Computed values

| Compound | Symmetry | System | Method | Formation energy with Fermi level in mid gap [eV] |
|---|---|---|---|---|
| BaCaMgSbP | Cmc21 | P vacancy, in the growth that favours it most | r2SCAN+rVV10 with HSE06 band edges | 0.84 |